DFT results

Co3Si(110) surface (Fm-3m, No. 225) was studied in r2SCAN, where its WF equals 4.95 eV. Within r2SCAN, Mn2PrSi2(103) surface (I4/mmm, No. 139) is found to have a WF of 3.69 eV. Within r2SCAN, CuRhTa(010) surface (Cmcm, No. 63) is found to have a WF of 4.59 eV. Within r2SCAN, AlCo5Si2(01-18) surface (R-3m, No. 166) is found to have a WF of 4.80 eV. Within r2SCAN, Co2ScSi(331) surface (Fm-3m, No. 225) is found to have a WF of 3.56 eV. Within r2SCAN, Ni2Fe(101) surface (Immm, No. 71) is found to have a WF of 4.98 eV. Within r2SCAN, the (012) surface of ZrMoN2 (Pnma) is found to have a WF of 3.84 eV. Within r2SCAN, the (210) surface of YPaIr (Pnma) is found to have a WF of 3.35 eV. Within r2SCAN, R8 Ge(01-12) surface is found to have a WF of 4.53 eV. Experiment gives Ge (Fd-3m) a work function of 4.62 eV (photoelectric threshold). Within r2SCAN, NiFe3(0001) surface (P63/mmc, No. 194) is found to have a WF of 5.02 eV. Within r2SCAN, Al2RhFe(100) surface (I4/mmm, No. 139) is found to have a WF of 4.83 eV. Cr3Si-type AlNb3(110) surface was studied in r2SCAN, where its WF equals 3.99 eV. Within r2SCAN, the (211) surface of Ru3Ge7 (Im-3m) is found to have a WF of 4.57 eV. Within r2SCAN, W2NdO7(100) surface (Cmcm, No. 63) is found to have a WF of 6.20 eV. Within r2SCAN, Al2RuMn2Ge(001) surface (P4/mmm, No. 123) is found to have a WF of 5.13 eV. Fe5YP3(001) surface (Pnma, No. 62) was studied in r2SCAN, where its WF equals 4.04 eV. Within r2SCAN, CuLiP2N4(110) surface (I-4, No. 82) is found to have a WF of 5.10 eV. Mn2NbC2(01-18) surface (R-3m, No. 166) was studied in r2SCAN, where its WF equals 3.99 eV. The (11-20) surface of BaGe2 (P-3m1) was studied in r2SCAN, where its WF equals 3.12 eV. Co8B(111) surface (Fm-3m, No. 225) was studied in r2SCAN, where its WF equals 5.19 eV. Within r2SCAN, the (11-22) surface of Nb3V2N6 (P63/mcm) is found to have a WF of 4.25 eV. Within r²SCAN+rVV10, Fe8NbZr2Y(110) surface (P-4m2, No. 115) is found to have a WF of 3.62 eV. Co5Mo6Si7(010) surface (Ama2, No. 40) (without spin polarization) was studied in r2SCAN, where its WF equals 4.35 eV. Pd2Co3V(010) surface (C2/m, No. 12) was studied in PBEsol, where its WF equals 4.69 eV.